Computed values

[SCAN+rVV10] Mg2ZnS2Se (Cmc21), (110) surface, 18.0 Å film (remark: doubtful: it includes the strain energy of another functional's geometry): surface energy σ = 0.59 J/m^2
[DFT-PBEsol] PdPt5Zn4(101) surface (P4/mmm, No. 123), d_slab = 11.1 Å: surface energy σ = 1.99 J/m^2
[MACE-MPA-0 (machine-learned potential)] ordered Ba2.5Ca0.5Mg2(101) surface (P4/mmm, No. 123), d_slab = 4.2 Å: surface energy σ = 0.43 J/m^2
[PET-OMAD-S (machine-learned potential)] GeMgN2(110) surface (I-42d, No. 122), d_slab = 6.6 Å: surface energy σ = 1.82 J/m^2
[PET-MAD-S 1.6 (machine-learned potential)] Cl2INa(10-10) surface (P6_3/mmc, No. 194), d_slab = 15.2 Å: surface energy σ = 0.09 J/m^2
[WC] CoPTe(010) surface (Pca2_1, No. 29), d_slab = 17.4 Å (remark: doubtful: it includes the strain energy of another functional's geometry): surface energy σ = 0.85 J/m^2
[rVV10] Al2O3 (P21/c), (010) surface, 18.0 Å film (remark: doubtful: it includes the strain energy of another functional's geometry): surface energy σ = 1.46 J/m^2; vs measured: Al2O3 (phase not stated): mean surface energy = 0.905 J/m² (polycrystal)
[DFT-HSE06] B4BaPt4(001) surface (I4/m, No. 87), d_slab = 3.5 Å (remark: doubtful: it includes the strain energy of another functional's geometry): surface energy σ = 1.10 J/m^2
[DFT-r2SCAN] AgPt2(0001) surface (P-3m1, No. 164), d_slab = 14.0 Å: surface energy σ = 1.15 J/m^2
[DFT-r2SCAN] WIr5Al4 (P4/mmm), (110) surface, 8.2 Å film: surface energy σ = 2.47 J/m^2
[DFT-r2SCAN] ScAuAgGa (F-43m), (110) surface, 6.9 Å film (remark: doubtful: the cells may differ in a second way, such as a distortion that only some of them made, so their differences needn't come from the stated change): surface energy σ = 1.09 J/m^2
[DFT-HSE06] AgCuSn(110) surface (F-43m, No. 216), d_slab = 8.6 Å (remark: doubtful: it includes the strain energy of another functional's geometry): surface energy σ = 0.77 J/m^2